WPtS4, sheet by DFT (PBE) -> ΔH_f -0.36 eV per atom
Al2 Ga1 In1 P4 (Pmm2, #25) by MACE-MPA-0+D3(BJ) (machine-learned potential) -> ΔH_f -0.43 eV per atom
SiC3 (P-4m2) by DFT (PBE) -> ΔH_f 0.40 eV per atom
LiAg2Tl (I4/mmm) by SevenNet-l3i5 (machine-learned potential) -> ΔH_f -0.12 eV per atom
Co3 Pt2 Si10 (C2/m, #12) by r2SCAN meta-GGA -> ΔH_f -0.43 eV per atom
Cd1 Mg1 Te5 Zn3 (R3m, #160) by DFT (PBEsol) -> ΔH_f -0.46 eV per atom
Pb6ZnTe7 (R-3m) by MACE-MPA-0 (machine-learned potential) -> ΔH_f -0.38 eV per atom
Fe1 Mn1 Ni3 Pt3 (P-4m2, #115) by PET-OMat-S (machine-learned potential) -> ΔH_f -0.23 eV per atom
La1 O6 Sc2 Y1 (P4/mmm, #123) by TPSS (remark: doubtful: it includes the strain energy of another functional's geometry) -> ΔH_f -3.29 eV per atom
Hf3 Nb1 O8 (P-4m2, #115) by r2SCAN meta-GGA (remark: doubtful: it includes the strain energy of another functional's geometry) -> ΔH_f -3.55 eV per atom
Cs2LiSbI6 (Fm-3m) by r2SCAN+SOC (remark: doubtful: it includes the strain energy of another functional's geometry) -> ΔH_f -1.29 eV per atom
S1 Se3 Zn4 (Cm, #8), Cm ordering, 46% unlike pairs by PBE+D3(BJ) (remark: doubtful: it includes the strain energy of another functional's geometry) -> ΔH_f -0.71 eV per atom